Simulation summary

LAK predicts that Hf2SSe3 in C2, monoclinic has a harmonic mean of the directional hole effective masses of 2.100 m_e.